DFT results

orthorhombic ordered CdSe0.75S0.25 (#31), In substitutional on Cd, site 2a at 0 0.83 0.48, in the growth that favours it most / r2SCAN+rVV10 with HSE06 band edges / formation energy with Fermi level at valence band top (charge +1) -1.34 eV / formation energy with Fermi level at valence band top (charge 0) 0.37 eV